When C24H30N2O6 in P1 is calculated with r2SCAN+rVV10, the hole mass (at 17° from b) is 5.0 m_e and the hole mass (at 18° from the normal to the bc plane) is 10 m_e. We ran r2SCAN+rVV10 on TlHBr2 in I4/mcm and found that its hole mass (in the ab plane) is 0.58 m_e and its hole mass (along c) is 0.60 m_e.